Calculated properties

formula; symmetry; case; functional; remark; result; experiment
boron monoselenide (BSe); -; sheet; HISS; -; calculated direct band gap 4.790 eV; -
tetragonal BaBi2Zn2; I4/mmm; -; DFT-PBEsol; -; formation energy from the elements -0.40 eV atom⁻¹; -
orthorhombic CCdHfZr; Amm2; 1:1 superlattice; PET-OMat-S (machine-learned potential); -; bulk modulus B 112 GPa; -
rhombohedral SSeZr; R-3m; 2:2 superlattice; mBEEF; -; calculated band gap 0.99 eV; SSeZr (P-3m1): band gap = 1.46 eV (single crystal, n-type, approximate)
tetragonal gallium vanadate (GaVO4); I-4; -; DFT-PBEsol; -; calculated band gap 3.41 eV; -
ordered Ga0.5Al0.5Se0.5S0.5; -; sheet, 180°-twisted bilayer, Se-on-S stacking; r2SCAN+D3(BJ); doubtful; E_vac − E_VBM 5.13 eV; -
hexagonal GaPdZr; P6_3/mmc; -; LAK; -; formation energy from the elements -0.68 eV atom⁻¹; -
trigonal Al2Co2Ge; P-3m1; -; DFT (LDA); -; N(E) within ~0.4 eV of EF 0.605 states/eV per atom; -
AuIn4Sb; R-3m; -; DFT-PBEsol; -; formation energy from the elements -0.08 eV atom⁻¹; -
PdPtTe2; P-6m2; 2 + 2 superlattice; DFT-r2SCAN; -; formation energy from the elements -0.28 eV atom⁻¹; -
monoclinic ordered Ba0.5Sr0.5Ag2Al; C2/m; 2:2 superlattice; PET-OMat-S (machine-learned potential); -; formation energy from the elements -0.23 eV atom⁻¹; -
orthorhombic Ag2Au2Pd; Pmmm; 1:1 superlattice; DFT-PBEsol; -; formation energy from the elements -0.08 eV atom⁻¹; -